Simulation summary

transition-state theory on optB88-vdW//r²SCAN+rVV10 gives (diisopropylamino)silane adsorbed on amorphous SiO2 with 4.1 OH/nm² (1.45 nm² supercell) (remark: not checked against measurements; one patch of a glass that a learned potential made; the reference surface relaxed to a lower form; the slab has a lower form) an activation energy of non-dissociative desorption at 250 °C (Arrhenius) of 1.29 eV, a log10 of the rate coefficient for molecular desorption in s⁻¹ at 150 °C of 4.0, a log10 of the rate coefficient for molecular desorption in s⁻¹ at 250 °C of 7.0, a log10 of the rate coefficient for molecular desorption in s⁻¹ at 350 °C of 9.0 and a log10 of the rate coefficient for molecular desorption in s⁻¹ at 450 °C of 10.4.
transition-state theory on HSE06-D3(BJ)//r²SCAN+rVV10 gives bis(2,4-dimethylpentadienyl)ruthenium adsorbed on a full inhibitor layer of acetic acid (bound by AcOH + NH2* → C2H3O2* + NH3; 4.3 per nm²), less one molecule per cell, on amorphous Si3N4 with 4.3 NH2 and 4.3 NH per 100 Å² of surface (1.16 nm² supercell) (remark: not checked against measurements; one patch of a glass that a learned potential made; the slab has a lower form; with estimated vibrations) an activation energy of non-dissociative desorption at 250 °C (Arrhenius) of 0.76 eV, a log10 of the rate coefficient for molecular desorption in s⁻¹ at 150 °C of 9.9, a log10 of the rate coefficient for molecular desorption in s⁻¹ at 250 °C of 11.7 and a log10 of the rate coefficient for molecular desorption in s⁻¹ at 350 °C of 12.8.
transition-state theory on optB88-vdW//r²SCAN+rVV10 predicts that bis(cyclopentadienyl)dimethylhafnium adsorbed on a full inhibitor layer of butanethiol (bound by BuSH → C4H9* + S* + ½ H2; 2.7 per nm²), less one molecule per cell, on W (110), bare (1.48 nm² supercell) (remark: not checked against measurements; with estimated vibrations) has an activation energy of non-dissociative desorption at 250 °C (Arrhenius) of 1.54 eV, a log10 of the rate coefficient for molecular desorption in s⁻¹ at 150 °C of 2.5, a log10 of the rate coefficient for molecular desorption in s⁻¹ at 250 °C of 6.0 and a log10 of the rate coefficient for molecular desorption in s⁻¹ at 350 °C of 8.4.
transition-state theory on rev-vdW-DF2//r²SCAN+rVV10 predicts that (cyclopentadienyl)tris(dimethylamido)hafnium adsorbed on a full inhibitor layer of iodoethane (bound by EtI → C2H4* + I* + ½ H2; 2.5 per nm²), less one molecule per cell, on Ru (0001), bare (1.57 nm² supercell) (remark: not checked against measurements; with estimated vibrations) has an activation energy of non-dissociative desorption at 250 °C (Arrhenius) of 1.88 eV, a log10 of the rate coefficient for molecular desorption in s⁻¹ at 150 °C of 1.4, a log10 of the rate coefficient for molecular desorption in s⁻¹ at 250 °C of 5.7 and a log10 of the rate coefficient for molecular desorption in s⁻¹ at 350 °C of 8.6.
transition-state theory on ωB97M-V//r²SCAN+rVV10 predicts that bis(ethylcyclopentadienyl)ruthenium adsorbed on amorphous Al2O3 with 7.2 OH per nm² (1.11 nm² cell) (remark: not checked against measurements; includes a surface proton's move; one patch of a glass that a learned potential made; the slab has a lower form) has an activation energy of non-dissociative desorption at 250 °C (Arrhenius) of 1.13 eV, a log10 of the rate coefficient for molecular desorption in s⁻¹ at 150 °C of 4.3, a log10 of the rate coefficient for molecular desorption in s⁻¹ at 250 °C of 6.9, a log10 of the rate coefficient for molecular desorption in s⁻¹ at 350 °C of 8.7 and a log10 of the rate coefficient for molecular desorption in s⁻¹ at 450 °C of 9.9.
transition-state theory on r²SCAN+rVV10 gives MoO2Cl2 adsorbed on a full inhibitor layer of methoxytrimethylsilane (bound by SiMe3(OMe) → SiC4H11O* + ½ H2; 2.6 per nm²) on bare Mo(110) (1.54 nm² cell) (remark: not checked against measurements; with estimated vibrations) an activation energy of non-dissociative desorption at 400 °C (Arrhenius) of 4.49 eV, a log₁₀ of the Arrhenius prefactor for desorption of the intact molecule, in s⁻¹, at 400 °C of 18.2, a log10 of the rate coefficient for molecular desorption in s⁻¹ at 250 °C of -25.1, a log10 of the rate coefficient for molecular desorption in s⁻¹ at 400 °C of -15.4 and a log10 of the rate coefficient for molecular desorption in s⁻¹ at 550 °C of -9.3.
transition-state theory on r²SCAN+rVV10 gives bis(cyclopentadienyl)ruthenium adsorbed on a full inhibitor layer of 3-hexyne (bound by hexyne → C6H9* + ½ H2; 2.8 per nm²), less one molecule per cell, on TiN (100), bare (1.78 nm² supercell) (remark: not checked against measurements; with estimated vibrations) an activation energy of non-dissociative desorption at 250 °C (Arrhenius) of 0.82 eV, a log₁₀ of the Arrhenius prefactor for desorption of the intact molecule, in s⁻¹, at 250 °C of 16.3, a log10 of the rate coefficient for molecular desorption in s⁻¹ at 150 °C of 6.5, a log10 of the rate coefficient for molecular desorption in s⁻¹ at 250 °C of 8.4 and a log10 of the rate coefficient for molecular desorption in s⁻¹ at 350 °C of 9.6.